Task: estimate the HSE06@PBE result for La5YO9 (P3m1).
Answer: calculated direct band gap 5.782 eV

Task: estimate the r2SCANh result for SrTeO3 (P21/m) (on the lattice of BaTeO3).
Answer: calculated direct band gap 3.503 eV

Q: What does PBE give for a 2D form of ordered W$_{0.5}$Mo$_{0.5}$O$_{3}$?
A: The calculated direct band gap is 2.078 eV.

Task: estimate the optB88-vdW result for Cs2NaAlCl6 (Fm-3m).
Answer: calculated direct band gap 3.953 eV